Crystal	System	Theory	Remark	Removal energy (at the easiest site found, with any ligands taken from the surface) [eV]
monolayer-H-terminated 4H-SiC(000-1), one H per surface C atom, after adsorbing 6.1 H per nm²	removal of one surface atom as SiH3(g), surface area of 0.98 nm² per cell	RPBE//r2SCAN+rVV10	not checked against measurements; a rebuilt layer, which a real surface needn't reach; an upper bound; on the hexagonally stacked one of this polytype's two terraces	2.83
bare Ag(111) following oxygen adsorption, 27.8 × 10¹⁴ cm⁻² O added	removal of one surface atom as Ag(g), surface area of 0.86 nm² per cell	r2SCAN+rVV10	not checked against measurements; a rebuilt layer, which a real surface needn't reach; an upper bound; the slab may be too thin	3.37
I-adsorbed InP(110) (θ = 2.7 I/nm², initially adsorbate-free surface)	removal of one surface atom as InI(g), surface area of 1.47 nm² per cell	rev-vdW-DF2//r2SCAN+rVV10	not checked against measurements; a rebuilt layer, which a real surface needn't reach; an upper bound	2.15
SnO2(110) (rutile, initially clean) following 1:2 O-to-F exchange of 3.1 O/nm²	removal of one surface atom as SnF4(g), surface area of 1.29 nm² per cell	HSE06//r2SCAN+rVV10	not checked against measurements; an upper bound; sensitive to the slab's thickness	5.34
bare Pd(111) following chlorine adsorption, 11.4 × 10¹⁴ cm⁻² Cl added	removal of one surface atom as PdCl2(g), surface area of 0.79 nm² per cell	rev-vdW-DF2//r2SCAN+rVV10	not checked against measurements; a rebuilt layer, which a real surface needn't reach; an upper bound; its electronic state is in doubt; r2SCAN+rVV10's magnetism here may be an artefact	2.72
initially bare ZrN(100), after adsorbing 14.3 S per nm²	removal of one surface atom as Zr(g), 0.84 nm² cell	r2SCAN+rVV10	not checked against measurements; a rebuilt layer, which a real surface needn't reach; an upper bound; its electronic state is in doubt; the slab may be too thin	11.43
initially bare a-InGaZnO4 with 12.0 HCl adsorbed per nm²	removal of one surface atom as ZnCl2(g), surface area of 1.16 nm² per cell	rev-vdW-DF2//r2SCAN+rVV10	not checked against measurements; a rebuilt layer, which a real surface needn't reach; an upper bound; one patch of a glass that a learned potential made	1.86
AlN(0001) with 8.0 × 10¹⁴ HF/cm² adsorbed on an initial termination of 75% Al–OH and 25% Al–H2O	removal of one surface atom as NH3(g), surface area of 1.00 nm² per cell	RPBE//r2SCAN+rVV10	not checked against measurements; a rebuilt layer, which a real surface needn't reach; an upper bound; the polar slab has an unscreened field; the starting surface has a lower form	0.91